Computed values

GGA-PBEsol gives the band of the C-N stretch of NH bonded to C and two Mo (mixed with the bend of CH bonded to two C and two Mo; one mode per cell) at the reacting site after the step aniline → NHPh* + H* (aniline dissociates at a bond to H) on adsorbate-free Mo(110) (1.1 nm² surface cell) (remark: not checked against measurements; the product may have lower forms) an IR intensity per cell from the dynamic dipole normal to the surface of 0.2 km/mol.
GGA-PBEsol predicts that the band of the skeletal bend at Al bonded to four O (mixed with the Ga-O stretch of O bonded to Al, Ga and Zn; the higher in wavenumber of 2 such; one mode per cell) at the reacting site after the step O-AlMe(OiPr)* + H2O → O-Al(OH)(OiPr)* + CH4 (earlier: AlMe2(OiPr) monomer binds at O-H and loses Me as CH4) on amorphous InGaZnO4 with a surface OH density of 6.9 nm⁻² (1.2 nm² surface cell) (remark: not checked against measurements; one small patch, and a learned potential made the glass; the product may have lower forms; less sure, as it couples to atoms that were held) has an IR intensity per cell from the dynamic dipole normal to the surface of 36 km/mol.
GGA-PBEsol predicts that the band of the rock of CH2 bonded to C and two Ru (one mode per cell) at the reacting site after the step ZnEt2 → ZnEt* + Et* on p(2×2)-O on Ru(0001) at a quarter monolayer in hcp hollows (1.0 nm² surface cell) (remark: not checked against measurements; the product may have lower forms) has an IR intensity per cell from the dynamic dipole normal to the surface of 0.0 km/mol.
GGA-PBEsol gives the band of the Si-O stretch of O bonded to Hf and Si (mixed with the Hf-O stretch of O bonded to Hf and Si; one mode per cell) at the reacting site before the step O-HfCl3* + iPrOH → O-HfCl2(OiPr)* + HCl (earlier: HfCl4 binds at O-H and loses Cl as HCl) on Q³ α-cristobalite SiO2(101) surface (4.9 SiOH nm⁻²) (1.6 nm² surface cell) (remark: not checked against measurements; rough, from few k-points) an IR intensity per cell summed over both in-plane directions of 210 km/mol.